* W_Ga defect near the interface between amorphous HfO2 and the amorphous InGaZnO4 beneath it, in the amorphous InGaZnO4, 6.1 Å away from interface 1: r²SCAN (remark: one site in one model; shallow levels aren't counted; includes a wider rearrangement of the stack) thermodynamically stable charge state for all Fermi levels in the gap of amorphous InGaZnO4 3 e